Calculated properties

Task: estimate the PBEsol result for ZrMnGe [I4/mmm] (+0.75% uniaxial strain along [001]).
Answer: mean transverse strain -0.200 %

Q: What does HSE06 give for Mg₂In₃MnS₈ [R-3m, no. 166] (at 0.5 GPa)?
A: The magnetic moment is 0.29 μB per atom.

Task: estimate the r2SCAN result for ZrPtIn [P-62m, no. 189].
Answer: density of states within about 0.2 eV of the Fermi level 0.276 states/eV per atom

Q: What does r2SCAN give for MgC₂ [P4₂/mnm, no. 136] (+1.5% biaxial strain in the (110) plane)?
A: The volume is 13.0 Å³ per atom.

Task: estimate the PET-OMat-S (machine-learned potential) result for BaLi₄Bi₂ [R-3m, no. 166].
Answer: shear modulus (Hill average) 19.77 GPa, Young's modulus (Hill average) 46.84 GPa, elastic constant C11 58.98 GPa, elastic constant C12 11.54 GPa, elastic constant C13 7.35 GPa and elastic constant C33 52.89 GPa

Q: What does SCAN0 give for Hg₂Mg₂SSe₃ [P3m1, no. 156]?
A: The calculated band gap is 1.93 eV.

Task: estimate the PBEsol result for BaYNaSe₃ [Cmcm, no. 63].
Answer: calculated smallest direct gap 1.614 eV

Task: estimate the MS2 result for HfTi₂Ni₄Sb₄ [Ama2, no. 40].
Answer: calculated band gap 0.51 eV

Q: What does HSE06 give for marcasite FeS₂ [Pnnm, no. 58] (+1.2% uniaxial strain along [010])?
A: The calculated smallest direct gap is 2.637 eV.

Q: What does PBEsol give for MnFe₄Pt₃Pd₄ [Pmmm, no. 47] (on the lattice of MnFe4Pt3Ni4)?
A: The magnetic moment is 1.33 μB per atom.

Task: estimate the LDA result for B20 CoSi [P2₁3, no. 198] (+3% biaxial strain in the (110) plane).
Answer: calculated band gap 0.00 eV

Q: What does r2SCAN give for Os9O10 [P-1]?
A: The density is 14.26 g/cm³, the mean distance to the nearest neighbour is 1.986 Å, the lattice constant a is 5.254 Å, the lattice constant b is 5.397 Å, the lattice constant c is 8.329 Å and the mean distance from the Os site to its 6 nearest neighbours is 2.252 Å.

Task: estimate the PBEsol result for Au₅Ag₄Bi [P3m1, no. 156] (on the lattice of Au5In4Bi).
Answer: calculated band gap 0.00 eV

Task: estimate the PBEsol result for RhNi₂Sn [P4/mmm, no. 123].
Answer: volume 13.4 Å³ per atom

Q: What does PBEsol give for BeZn₅S₄Te₂ [P3m1, no. 156]?
A: The calculated smallest direct gap is 0.312 eV.

Task: estimate the v2-sregTM result for FeCu₂Ga [Fm-3m, no. 225] (at 6 GPa).
Answer: density of states within about 0.2 eV of the Fermi level 0.795 states/eV per atom, mean Fermi velocity 3.766 10⁵ m/s, spin polarisation near the Fermi level -63.64 % and largest spin moment on one atom 2.715 μB

Q: What does GLLB-SC give for HgZn3S4 [P3m1] (-1% biaxial strain in the (0001) plane)?
A: The hole mass (harmonic mean over directions) is 0.543 m_e.

Q: What does HSE06 give for Sc₄GaC₂Bi [P-6m2, no. 187] (on the lattice of Sc4GaC2Sb)?
A: The calculated band gap is 0.00 eV.

Task: estimate the optB88-vdW result for A15 Ta₃Sn.
Answer: density of states within about 0.2 eV of the Fermi level 1.205 states/eV per atom

Q: What does HSE06 give for Na₂NiPbO₄ [P2/m, no. 10]?
A: The volume is 11.9 Å³ per atom.

Task: estimate the r2SCAN result for GaB₂As₂Sb [Imm2, no. 44].
Answer: density of states within about 0.2 eV of the Fermi level 0.070 states/eV per atom

Q: What does r2SCAN-L give for Pt₅Ni₃ [I-4m2, no. 119] (remark: doubtful: it includes the strain energy of another functional's geometry)?
A: The formation energy is -0.04 eV per atom.

Task: estimate the rev-vdW-DF2 result for SnGe₆Se₃Te₄ [R3m, no. 160] (+1.5% biaxial strain in the (0001) plane, other dimensions held).
Answer: energy relative to the unstrained cell 3.841 meV/atom and mean in-plane stress, positive in tension 1.612 GPa

Q: What does PBEsol give for Mg₂SnO₄ [C2/m, no. 12]?
A: The median energy of the optical transitions is 8.880 eV.